PBEsol ΔSCF on r2SCAN geometries run on monoclinic HfO2(010) between TiN(001) electrodes with 7.5 more O per nm², Hf atom (bonded to 6 O at 2.02 to 2.19 Å; 2.0 Å from the defect's centre; 3.4 Å into the monoclinic HfO2(010) from the electrode's outer plane) at an O vacancy (4.1 Å into the monoclinic HfO2(010) from the electrode's outer plane) in a stack (remark: atoms' shifts narrowly missed their lab check; one small model of the interface; includes a wider rearrangement of the stack; atoms move off their sites; the defect has rebonded away from its first site; a lower structure may be missing; the frozen core made Hf's shifts 21% too large in test molecules) finished: XPS binding-energy shift of Hf 4f from the same atom's defect-free value = 0.31 eV, initial-state component of the Hf 4f CLS vs. the same atom in the defect-free cell = 0.35 eV, final-state (screening) contribution to the Hf 4f binding energy shift relative to the same atom in the defect-free structure = -0.04 eV
r2SCAN+rVV10 run on borosilicate glass with four B to 15 Si (modelled as Si30B8O72), one H2O molecule, at one cell's lowest site, centred 2.06 Å from the nearest atom of the undisturbed glass, closest contact O to B 1.70 Å, at rest (remark: the glass is a bond-switching model) finished: guest harm. vib. freq. (highest, glass fixed) = 3610 cm-1, harmonic wavenumber ν̃ of the 2nd highest guest mode in a rigid glass matrix = 3510 cm-1, 3rd largest harmonic wavenumber of the guest species with the host immobilized = 1630 cm-1, ω_harm of the guest (4th highest mode, fixed host) = 880 cm-1, ω_harm of the guest (5th highest mode, fixed host) = 740 cm-1, ω_harm of the guest (6th highest mode, fixed host) = 450 cm-1